Simulation summary

According to r2SCAN, Mn$_{6}$Fe$_{16}$Ge$_{7}$ (Fm$\bar{3}$m, cubic) has a bulk modulus B$_{0}$ of 115 GPa.
According to r2SCAN+D4, tantalum(IV) telluride (C2/m, monoclinic) has an exfoliation energy of 26.7 meV/Å² and an exfoliation energy per unit area without the van der Waals term of 13.0 meV/Å².
At the r2SCAN level, Ta4NbC5 (R-3m) shows a shear modulus G of 202 GPa and an elastic modulus of 504 GPa.
At the DD-r2SCANH with spin-orbit coupling level, Hf$_{4}$Zr$_{16}$O$_{37}$S (P1, triclinic) shows a computed band gap of 2.60 eV.